MgSb2Te4 (space group C2/m) was studied in r²SCAN+rVV10, where its K_0 equals 36 GPa.